Calculated properties

compound, symmetry, system, functional, remark, result, measured
ordered AlP0.5Sb0.5, R3m, -1.6% (11-20) biaxial strain, GGA-PBEsol, -, a-axis lattice constant 4.068 Å; cell parameter along the c axis 19.92 Å; mass per unit volume 3.559 g/cm³; mean nearest-neighbour (NN) spacing 2.426 Å; smallest first-neighbour distance of aluminum 2.350 Å; distance from Al to its farthest first-shell neighbor 2.629 Å, -
CeMg, Pm-3m, +0.8% [001] uniaxial strain, PW91, -, computed band gap 0.0 eV, "unstrained CeMg (CsCl type, Pm-3m): band gap 0 eV (a metal, no gap)"
ordered W0.5Mo0.5GeSi, Amm2, "(001)-plane biaxial strain: +3%, cell clamped out of plane", r²SCAN, -, mean nearest-neighbour (NN) spacing 2.623 Å; smallest first-neighbour distance of germanium 2.601 Å; distance from Ge to its farthest first-shell neighbor 2.759 Å, -
MoTe2, -, "two-dimensional (2D) nanosheet, +3% in-plane uniaxial strain perpendicular to the shortest lattice vector", SevenNet-l3i5 (machine-learned potential), -, E_strain 4.191 meV/atom; uniaxial stress as force per unit width (positive for tension) 1.231 N/m, -
TaW3S8, Cm, "(100)-plane biaxial strain: +2%, cell clamped out of plane", PBE+D3(BJ), doubtful, DOS near EF (about ±0.4 eV) 0.217 states/eV per atom, -
tetragonal CsO2, -, -2% (001) biaxial strain, GGA-PBEsol, -, softest optical mode frequency at q = 0 (negative if unstable) 148.0 cm^-1, -
TiNbO4, Cmmm, -, GGA-PBEsol, -, mass per unit volume 5.145 g/cm³; mean nearest-neighbour (NN) spacing 1.982 Å; a-axis lattice constant 6.621 Å; lattice parameter b 6.756 Å; cell parameter along the c axis 2.955 Å; average Ti-site bond length (6 nearest neighbors) 1.976 Å, -
CsCl-type LaHg, Pm-3m, "(001)-plane biaxial strain: +3%, cell clamped out of plane", r²SCAN, -, DOS near EF (about ±0.2 eV) 1.462 states/eV per atom; mean carrier speed at the Fermi energy 2.847 10⁵ m/s; E_strain 18.20 meV/atom; average in-plane stress (tensile positive) 3.117 GPa, -
SnO, -, sheet, RPBE, -, electron affinity 3.1 eV, -
ordered CsPbCl1.5I1.5, Pmm2, at 1 GPa, GGA-PBE, -, hole effective mass (harmonic mean over directions) 0.242 m_0, -
Al7P3As2Sb2, R3m, -1.5% biaxial strain in the (0001) plane, r²SCAN, -, E_strain 5.520 meV/atom; average in-plane stress (tensile positive) -2.561 GPa, -
Au3Na5O4, I4/mmm, -, GGA-PBE, -, average volume per atom 16 Å^3/atom, -
ordered Sn0.25Si0.75, P-3m1, -, GFN1-xTB (tight binding), without LO-TO splitting, highest-frequency Γ mode without LO–TO splitting 456 cm^-1, -
ordered GaTe0.5S0.5, R-3m, -, HSE, -, computed band gap 0.0 eV, -
V2GaO4, Fd-3m, -, DFT-LDA, -, a-axis lattice constant 8.152 Å; mass per unit volume 5.777 g/cm³; mean nearest-neighbour (NN) spacing 1.869 Å; smallest first-neighbour distance of oxygen 1.813 Å; distance from O to its farthest first-shell neighbor 2.011 Å, -
WMoO4, Cm, at 4 GPa, r2SCAN+rVV10, -, hole effective mass (harmonic mean over directions) 0.431 m_0, -
ordered Hf1.5Ti1.5C2, P3m1, at 12 GPa, TPSS, -, DOS near EF (about ±0.2 eV) 0.406 states/eV per atom, -
AlB5P6, Amm2, -, GFN1-xTB (tight binding), -, softest optical mode frequency at q = 0 (negative if unstable) -279.9 cm^-1, -
GaSb3N4, P-43m, -, GGA-PBE, -, formation energy per atom 0.8 eV/atom, -
InGaSeTe, R3m, +1.5% biaxial strain in the (0001) plane, PBE+D3(BJ), -, softest optical mode frequency at q = 0 (negative if unstable) 43.01 cm^-1, -
ordered Na0.8Li0.2Br, I4/mmm, -, r²SCAN, without LO-TO splitting, highest-frequency Γ mode without LO–TO splitting 241 cm^-1, -
ordered SrHf0.5Ti0.5O3, Pmm2, +0.75% [100] uniaxial strain, GGA-PBEsol, -, conduction-band effective mass 1.37 m_0, -
LiCu7O4, C2/m, -, GGA-PBEsol, -, average volume per atom 12 Å^3/atom, -
PtPdTe2S2, P2/m, -, WC, doubtful: it includes the strain energy of another functional's geometry, formation energy per atom -0.3 eV/atom, -